Computed values

r2SCAN ΔSCF on r2SCAN+rVV10 geometries predicts that a surface F atom (bonded to Si of the adsorbate; accepting an H bond from N; 0.7 Å above the adsorbate-free surface's top heavy atom) beside reacted SiMe3Cl (split into C3H9FSi (with F from the slab, with no bond to the surface) and Cl (on Ga)) on GaN(10-10), with one F on each top Ga and one H on each top N (areal coverage of 1.01 per square nanometer) (remark: its lab check passed, but had no case like this; other products may be lower) has a F 1s core ionization energy (relative to the vacuum level of the surface with no adsorbate, calibrated using one experimental peak) of 691.79 eV.

TASK on r2SCAN geometries predicts that 4H-SiC (P63mc) with O on 1.56% of the C sites (7.6×10²⁰ cm⁻³) (periodic array of neutral dopants, site beside 4 Si (quasi-cubic), at the undoped r2SCAN lattice, site symmetry m, no spin-orbit coupling) (remark: not checked against measurements; another form is close in energy, and other methods may prefer it) has a calculated in-gap impurity band centroid above the valence band edge of 1.16 eV, a calculated E_bottom(in-gap impurity band) − E_V of 0.99 eV, a calculated upper edge of the in-gap impurity band relative to the VBM of 1.23 eV, a fractional occupation of the impurity band in the band gap of 100 %, an O contribution to the impurity band in the band gap of 18 % and a fraction of the in-gap impurity band localized on the nearest neighbors of O of 37 %.

DD-r2SCAN predicts that Y_Hf–W_Hf in monoclinic HfO2 (ground-state configuration in each charge state) (remark: the supercell may bias an open shell's anisotropy; not checked against measurements) has a formation energy shift per percent of tensile biaxial (001) strain, q = -1, at E_F = E_V of -114 meV/% and a slope of defect formation energy vs. tensile strain, uniaxial stress along [100], charge -1, Fermi level at the valence band edge of -80 meV/%.

PBEsol on HSE06 geometries predicts that Sr_La–N_O in hexagonal La2O3 [P-3m1] (charge +3, spin 1/2, on the O site with 4 La at a mean 2.39 Å, about C1 symmetry, nucleus: La with 7 O at 2.34 to 2.78 Å, 3.78 Å from the atom with the most spin, mean of 2 alike) has a local spin population from Voronoi analysis of 0.007 electrons.

r²SCAN gives H_i–Va_N in wurtzite AlN [P6_3mc] (charge -1, C1 but nearly Cs symmetry, local vibrational mode: the highest of 3) a Δω_harm (H→D at the defect) of -617.7 cm-1 and a ν(H)/ν(D) (harmonic, H → D at the defect) of 1.402.

LAK on r2SCAN geometries predicts that an O atom (bonded to 2 In and 2 Zn at 2.06 to 2.15 Å) in amorphous indium zinc oxide with an atomic In:Zn ratio of 2:1 (no defects, quench #4) (remark: such values missed their lab check; a learned potential made the glass) has an oxygen-17 quadrupolar coupling C_Q of -1.43 MHz.

harmonic transition-state theory on rev-vdW-DF2 gives the reaction Hf(N(CH3)2)4* → Hf(CH3NCH2)(N(CH3)2)3* + H* on Si-terminated HfSi(210) (axes b < c < a) (remark: this method missed its lab check on barriers) a lg(k_fwd/s⁻¹) at 200 °C of 5.5, a lg(k_fwd/s⁻¹) at 300 °C of 6.8, a lg(k_fwd/s⁻¹) at 400 °C of 7.8, a base-10 logarithm of the per-site reverse rate constant in s⁻¹ at 300 °C and unit coverages of 4.1 and a log10 of the reactive sticking coefficient at 300 °C of 0.0.

PBEsol on r2SCAN+rVV10 geometries predicts that a free-standing (011) slab of polar orthorhombic (Pca21) Hf0.5Zr0.5O2 with 8 cation layers (P_s along c, interleaved Hf and Zr atomic layers, double-sided HCl adsorption, 1 per side per 37 Å² cell) (remark: not checked against measurements; it may have no barrier to the lower form; sensitive to the arrangement of H; only metastable) has a vacuum level on the side the polarization points toward minus that on the opposite side of -1.81 eV.